Computed values

Crystal	Symmetry	System	Functional	Ionization energy [eV]
Y2Si2O7	P21/m	(001) surface	r2SCAN	7.52